First-principles data

Calculations on the W_{Ta} defect in Aurivillius-phase SBT (Cmc2₁) with r2SCAN with HSE06 band edges (remark: further charges may be stable) yield an E_ZPL (hole capture, initial charge 0) of 3.06 eV, a Franck-Condon shift dFC for capture of a hole by a center of charge 0 of 0.74 eV, an average vibrational quantum for hole capture by a center of charge 0 of 87 meV, a lower-bound estimate of the Huang–Rhys parameter S for hole trapping in charge state 0 of 8.6, a classical hole capture barrier from the configuration coordinate diagram (initial charge 0) of 1.81 eV and a free-to-bound emission peak (radiative hole capture, initial q = 0) of 2.32 eV.